Calculated properties

We ran r²SCAN on rhombohedral La2CuAl6Si4 (space group R-3m) and found that its G-modulus is 53.7 GPa, its elastic modulus is 133 GPa, its Poisson ratio (ν) is 0.24, its calculated density is 3.87 g/cm³, its bulk modulus −V(∂P/∂V) is 84.5 GPa and its universal anisotropy index A^U is 0.29.
When orthorhombic Ca7RhN6 (space group Ibam) is calculated with r²SCAN, the G-modulus is 48.9 GPa, the elastic modulus is 124 GPa, the Poisson ratio (ν) is 0.27, the calculated density is 3.46 g/cm³, the bulk modulus −V(∂P/∂V) is 87.7 GPa and the universal anisotropy index A^U is 0.33.
We ran r²SCAN on Nb5Fe4Si4 (space group I4/m) and found that its G-modulus is 98.8 GPa, its elastic modulus is 253 GPa, its Poisson ratio (ν) is 0.28, its calculated density is 7.10 g/cm³, its bulk modulus −V(∂P/∂V) is 192 GPa and its universal anisotropy index A^U is 0.22.
We ran r²SCAN on Sr4MgSb3O12 (space group Im-3m) and found that its G-modulus is 90.0 GPa, its elastic modulus is 223 GPa, its Poisson ratio (ν) is 0.24, its calculated density is 5.83 g/cm³, its bulk modulus −V(∂P/∂V) is 144 GPa and its universal anisotropy index A^U is 0.02.